Computed values

- monoclinic CoGeS [P21]: r2SCAN band gap pressure coefficient 3.8 meV/GPa, computed dE_g/d ln V -0.52 eV, computed direct-gap volume deformation potential aV -0.86 eV, bulk modulus under hydrostatic loading 137 GPa